C on O's site with added H near the interface of amorphous Al2O3 on β-Ga2O3(-201), 0.8 Å from interface 1 on the β-Ga2O3 side by HISS (remark: one site in one model; shallow levels aren't counted; the passivant doesn't stay bonded at the defect; the defect moves or rebonds away from this site; includes a wider rearrangement of the stack) → stable charge state at E_F = VBM of β-Ga2O3 7 e, equilibrium charge state for E_F at E_C of β-Ga2O3 -1 e
an O vacancy near the interface of amorphous SiO2 on β-Ga2O3(010), 5.8 Å into the amorphous SiO2 from interface 1, at a site bonded to 2 Si by HISS (remark: one site in one model; shallow levels aren't counted; includes a wider rearrangement of the stack) → stable charge state at E_F = VBM of β-Ga2O3 2 e, equilibrium charge state for E_F at E_C of β-Ga2O3 0.00 e